Task: estimate the r2SCAN meta-GGA result for GaIn2Pd2Ba [P4/mmm].
Answer: electrons per atom (filled shells, In 5p) 2.2, band centre from the Fermi level (filled shells, In 5p) -2.30 eV, electrons per atom (filled shells, Ga 4s) 1.3, band centre from the Fermi level (filled shells, Ga 4s) -6.64 eV, electrons per atom (filled shells, Ga 4p) 2.2 and band centre from the Fermi level (filled shells, Ga 4p) -3.01 eV

Q: What does r2SCAN+rVV10 give for C12H8O10P2W2 [P-1]?
A: The electrons per atom (filled shells, P 3p) is 3.1, the band centre from the valence band top (filled shells, P 3p) is -4.02 eV, the electrons per atom (filled shells, O 2p) is 4.4 and the band centre from the valence band top (filled shells, O 2p) is -6.29 eV.

Task: estimate the r2SCAN meta-GGA result for AuSbTeO6 [P-31c].
Answer: electrons per atom (filled shells, Te 5s) 0.8, band centre from the Fermi level (filled shells, Te 5s) -11.65 eV, electrons per atom (filled shells, Te 5p) 1.3, band centre from the Fermi level (filled shells, Te 5p) -7.28 eV, electrons per atom (filled shells, O 2p) 4.9 and band centre from the Fermi level (filled shells, O 2p) -4.54 eV

Task: estimate the r2SCAN meta-GGA result for cubic double perovskite ReCaBa2O6.
Answer: electrons per atom (filled shells, Ba 5p) 5.9, band centre from the Fermi level (filled shells, Ba 5p) -13.32 eV, electrons per atom (filled shells, Re 5d) 4.0, band centre from the Fermi level (filled shells, Re 5d) -6.40 eV, electrons per atom (filled shells, O 2p) 5.1 and band centre from the Fermi level (filled shells, O 2p) -4.45 eV

Q: What does r2SCAN+rVV10 give for C13H18N2O5 [P-1]?
A: The electrons per atom (filled shells, N 2p) is 3.9 and the band centre from the valence band top (filled shells, N 2p) is -4.83 eV.

Q: What does r2SCAN meta-GGA give for SnHf4Sb7 [Pm]?
A: The electrons per atom (filled shells, Sb 5s) is 1.6, the band centre from the Fermi level (filled shells, Sb 5s) is -9.63 eV, the electrons per atom (filled shells, Sb 5p) is 3.4 and the band centre from the Fermi level (filled shells, Sb 5p) is -3.30 eV.

Task: estimate the r2SCAN meta-GGA result for Ga2AgSr [Cmcm].
Answer: electrons per atom (filled shells, Ag 4d) 9.8, band centre from the Fermi level (filled shells, Ag 4d) -5.02 eV, electrons per atom (filled shells, Ga 4s) 1.3, band centre from the Fermi level (filled shells, Ga 4s) -6.14 eV, electrons per atom (filled shells, Ga 4p) 2.5 and band centre from the Fermi level (filled shells, Ga 4p) -2.35 eV

Task: estimate the r2SCAN+rVV10 result for NO3Br [P2_12_12_1].
Answer: electrons per atom (filled shells, N 2p) 1.8, band centre from the valence band top (filled shells, N 2p) -8.51 eV, electrons per atom (filled shells, Br 4p) 4.6, band centre from the valence band top (filled shells, Br 4p) -1.52 eV, electrons per atom (filled shells, O 2p) 4.3 and band centre from the valence band top (filled shells, O 2p) -4.19 eV

Task: estimate the r2SCAN meta-GGA result for Rh2MoIn [P4/mmm].
Answer: electrons per atom (filled shells, In 5p) 2.2 and band centre from the Fermi level (filled shells, In 5p) -4.25 eV

Task: estimate the r2SCAN+rVV10 result for HgMgBr2 [R-3m].
Answer: electrons per atom (filled shells, Hg 5d) 10, band centre from the valence band top (filled shells, Hg 5d) -4.77 eV, electrons per atom (filled shells, Br 4p) 5.7 and band centre from the valence band top (filled shells, Br 4p) -3.65 eV

Task: estimate the r2SCAN meta-GGA result for InGdO3 [Pnma].
Answer: electrons per atom (filled shells, Gd 5d) 1.2, band centre from the valence band top (filled shells, Gd 5d) -2.34 eV, electrons per atom (filled shells, Gd 4f) 7.1, band centre from the valence band top (filled shells, Gd 4f) -2.41 eV, electrons per atom (filled shells, In 5s) 0.5 and band centre from the valence band top (filled shells, In 5s) -4.85 eV

Q: What does r2SCAN+U+rVV10 give for CuKRbCl4 [P2_1/m]?
A: The electrons per atom (filled shells, Rb 4p) is 6.0, the band centre from the valence band top (filled shells, Rb 4p) is -8.74 eV, the electrons per atom (filled shells, K 3p) is 6.0, the band centre from the valence band top (filled shells, K 3p) is -11.51 eV, the electrons per atom (filled shells, Cu 3d) is 9.3 and the band centre from the valence band top (filled shells, Cu 3d) is -3.30 eV.

Q: What does r2SCAN meta-GGA give for Ti5CuS10 [P-1]?
A: The electrons per atom (filled shells, Cu 3d) is 9.6, the band centre from the Fermi level (filled shells, Cu 3d) is -2.65 eV, the electrons per atom (filled shells, Ti 3d) is 2.7, the band centre from the Fermi level (filled shells, Ti 3d) is -3.62 eV, the electrons per atom (filled shells, S 3p) is 4.6 and the band centre from the Fermi level (filled shells, S 3p) is -3.67 eV.

Q: What does r2SCAN+rVV10 give for RbLiBeI4 [P21/m]?
A: The electrons per atom (filled shells, Rb 4p) is 6.0, the band centre from the valence band top (filled shells, Rb 4p) is -10.49 eV, the electrons per atom (filled shells, I 5p) is 5.4 and the band centre from the valence band top (filled shells, I 5p) is -1.66 eV.

Q: What does r2SCAN meta-GGA give for Y4CuC2S [P-6m2]?
A: The electrons per atom (filled shells, Y 4d) is 1.9, the electrons per atom (filled shells, Cu 3d) is 9.8, the band centre from the Fermi level (filled shells, Cu 3d) is -3.23 eV, the electrons per atom (filled shells, C 2p) is 3.4, the band centre from the Fermi level (filled shells, C 2p) is -1.70 eV and the electrons per atom (filled shells, S 3p) is 4.7.

Task: estimate the r2SCAN+rVV10 result for TlCsSiSe3 [P-1].
Answer: electrons per atom (filled shells, Se 4p) 4.6 and band centre from the valence band top (filled shells, Se 4p) -1.89 eV

Q: What does r2SCAN meta-GGA give for Ga2In2Ag [Ibam]?
A: The electrons per atom (filled shells, Ga 4s) is 1.3, the band centre from the Fermi level (filled shells, Ga 4s) is -5.99 eV, the electrons per atom (filled shells, Ga 4p) is 2.1 and the band centre from the Fermi level (filled shells, Ga 4p) is -3.12 eV.

Task: estimate the r2SCAN meta-GGA result for Al3Ag8La3 [C2/m].
Answer: electrons per atom (filled shells, La 5d) 2.3, band centre from the Fermi level (filled shells, La 5d) -2.22 eV, electrons per atom (filled shells, La 4f) 0.2, band centre from the Fermi level (filled shells, La 4f) -1.92 eV, electrons per atom (filled shells, Ag 4d) 9.8 and band centre from the Fermi level (filled shells, Ag 4d) -5.15 eV

Q: What does r2SCAN+rVV10 give for Mg2BaRb3Cl9 [P-3m1]?
A: The electrons per atom (filled shells, Rb 4p) is 6.0, the band centre from the valence band top (filled shells, Rb 4p) is -8.76 eV, the electrons per atom (filled shells, Ba 5p) is 6.0, the band centre from the valence band top (filled shells, Ba 5p) is -10.46 eV, the electrons per atom (filled shells, Cl 3p) is 5.8 and the band centre from the valence band top (filled shells, Cl 3p) is -1.17 eV.

Q: What does r2SCAN meta-GGA give for RuMn3S6 [R-3]?
A: The electrons per atom (filled shells, Mn 3d) is 5.3, the band centre from the Fermi level (filled shells, Mn 3d) is -3.65 eV, the electrons per atom (filled shells, Ru 4d) is 6.9, the band centre from the Fermi level (filled shells, Ru 4d) is -2.78 eV, the electrons per atom (filled shells, S 3p) is 4.6 and the band centre from the Fermi level (filled shells, S 3p) is -3.94 eV.

Q: What does r2SCAN meta-GGA give for Cu4Gd4Rb2S9 [C2/m]?
A: The electrons per atom (filled shells, Rb 4p) is 6.0, the band centre from the valence band top (filled shells, Rb 4p) is -10.81 eV, the electrons per atom (filled shells, Gd 5d) is 1.9, the electrons per atom (filled shells, Gd 4f) is 7.1, the band centre from the valence band top (filled shells, Gd 4f) is -4.88 eV and the electrons per atom (filled shells, Cu 3d) is 9.7.

Q: What does r2SCAN meta-GGA give for Y2TiRh4As3 [P-4m2]?
A: The electrons per atom (filled shells, As 4s) is 1.5, the band centre from the Fermi level (filled shells, As 4s) is -12.28 eV, the electrons per atom (filled shells, As 4p) is 3.6 and the band centre from the Fermi level (filled shells, As 4p) is -4.54 eV.

Task: estimate the r2SCAN+rVV10 result for WSeS [P-3m1].
Answer: electrons per atom (filled shells, W 5d) 4.9, band centre from the valence band top (filled shells, W 5d) -3.69 eV, electrons per atom (filled shells, Se 4p) 4.2, band centre from the valence band top (filled shells, Se 4p) -4.08 eV, electrons per atom (filled shells, S 3p) 4.3 and band centre from the valence band top (filled shells, S 3p) -4.18 eV

Task: estimate the r2SCAN meta-GGA result for Ba2Pd3ZnGa4 [P-4m2].
Answer: electrons per atom (filled shells, Ga 4s) 1.4, band centre from the Fermi level (filled shells, Ga 4s) -6.13 eV, electrons per atom (filled shells, Ga 4p) 2.4 and band centre from the Fermi level (filled shells, Ga 4p) -2.49 eV

Task: estimate the r2SCAN meta-GGA result for Al3EuSrO7 [Cmm2].
Answer: electrons per atom (filled shells, O 2p) 5.2 and band centre from the valence band top (filled shells, O 2p) -1.98 eV

Q: What does r2SCAN meta-GGA give for AlCr3C2 [P6_3/mmc]?
A: The electrons per atom (filled shells, Cr 3d) is 5.0, the band centre from the Fermi level (filled shells, Cr 3d) is -2.68 eV, the electrons per atom (filled shells, Al 3p) is 2.2, the band centre from the Fermi level (filled shells, Al 3p) is -3.45 eV, the electrons per atom (filled shells, C 2p) is 3.3 and the band centre from the Fermi level (filled shells, C 2p) is -4.49 eV.

Task: estimate the r2SCAN meta-GGA result for CuDySi [P6_3/mmc].
Answer: electrons per atom (filled shells, Dy 5d) 2.2, band centre from the Fermi level (filled shells, Dy 5d) -2.82 eV, electrons per atom (filled shells, Cu 3d) 9.7, band centre from the Fermi level (filled shells, Cu 3d) -3.65 eV, electrons per atom (filled shells, Si 3p) 3.4 and band centre from the Fermi level (filled shells, Si 3p) -2.67 eV

Task: estimate the r2SCAN+rVV10 result for SiSe2 [I-42d].
Answer: electrons per atom (filled shells, Si 3p) 2.3, electrons per atom (filled shells, Se 4p) 4.4 and band centre from the valence band top (filled shells, Se 4p) -2.28 eV

Task: estimate the r2SCAN+rVV10 result for BaPtAs [I41md].
Answer: electrons per atom (filled shells, As 4p) 4.1 and band centre from the Fermi level (filled shells, As 4p) -2.94 eV

Task: estimate the r2SCAN+rVV10 result for C13H9N3O6S2 [P-1].
Answer: electrons per atom (filled shells, N 2p) 1.8, band centre from the valence band top (filled shells, N 2p) -8.41 eV, electrons per atom (filled shells, S 3p) 3.7 and band centre from the valence band top (filled shells, S 3p) -3.33 eV

Task: estimate the r2SCAN meta-GGA result for Cs3GeF7 [P4/mbm].
Answer: electrons per atom (filled shells, Cs 5p) 5.9, band centre from the valence band top (filled shells, Cs 5p) -5.61 eV, electrons per atom (filled shells, Ge 4s) 0.5, band centre from the valence band top (filled shells, Ge 4s) -7.98 eV, electrons per atom (filled shells, Ge 4p) 0.7 and band centre from the valence band top (filled shells, Ge 4p) -5.15 eV

Task: estimate the r2SCAN meta-GGA result for SnCuY3Se7 [P6_3].
Answer: electrons per atom (filled shells, Se 4p) 4.7 and band centre from the valence band top (filled shells, Se 4p) -2.50 eV